Ca3Sn in No. 221
functional: r2SCAN
bulk modulus: 32 GPa

Cu2NiWS5 in No. 143
functional: r2SCAN+rVV10
energy of formation: -0.47 eV/atom